YScP in I4/mmm, no. 139 by AM05 => density of states within about 0.4 eV of the Fermi level 1.150 states/eV per atom
CrAu5 in Cmmm, no. 65, under biaxial strain of -2.25% in the (001) plane, other dimensions fixed by DFT-LDA => density of states within about 0.4 eV of the Fermi level 0.458 states/eV per atom, largest spin moment on one atom 3.506 μB
NbPtAl2 in Cmmm by AM05 => density of states within about 0.4 eV of the Fermi level 0.450 states/eV per atom
Ca2IrRhN2 in Pmmm, no. 47 by DFT-LDA => density of states within about 0.4 eV of the Fermi level 0.427 states/eV per atom
Sr6Ag3AlSn2 in C2, no. 5 by DFT (r2SCAN) => density of states within about 0.4 eV of the Fermi level 0.636 states/eV per atom, highest zone-centre vibration of the computed cell 217.6 cm⁻¹, energy of mixing from Sr2AgAl and Sr2AgSn in the Amm2 structure -5.438 meV/atom
Pd6Au2Mg3Cd in I4mm, on the lattice of Pd6Au2Zn3Cd by AM05 => density of states within about 0.4 eV of the Fermi level 0.244 states/eV per atom
TaNb3Pd8 in C2/m, no. 12 by revTPSS => density of states within about 0.4 eV of the Fermi level 0.633 states/eV per atom
ZnAl4Si in I41/amd by mBEEF => density of states within about 0.4 eV of the Fermi level 0.360 states/eV per atom